the gas-phase protolysis Ru(Me-amd)2(CO)2 + N2H4 → Ru(Me-amd)(NH2NH)(CO)2 + HMe-amd (HMe-amd: N,N'-dimethylacetamidine, Me-amd: N,N'-dimethylacetamidinate) was studied in ωB97X-D3(BJ), where its length of the first reactant's ruthenium–nitrogen bond undergoing reaction equals 2.09 angstrom, its Mayer bond order (MBO) of the reactive Ru–N bond in the first reactant equals 1.02, its Hirshfeld atomic charge on ruthenium in reactant 1 equals 0.42 e, its internuclear distance of the reacting H–N bond in the second reactant equals 1.02 angstrom and its MBO of the reacting H–N bond in reactant 2 equals 0.99.

Within ωB97X-D3(BJ), the gas-phase protolysis Ru(CH2CHCH2)2(cod) + N2H4 → Ru(CH2CHCH2)(NH2NH)(cod) + CH3CHCH2 (cod: 1,5-cyclooctadiene) is found to have a newly formed Ru–N bond distance in product 1 of 2.07 angstrom, a Mayer bond order of the new Ru-N bond in the first product of 1.29, a net atomic charge of Ru in the first product by Hirshfeld partitioning of 0.41 e, a H-C distance (new bond, second product) of 1.10 angstrom and a Mayer bond order between the newly bonded H and C atoms in the second product of 0.96.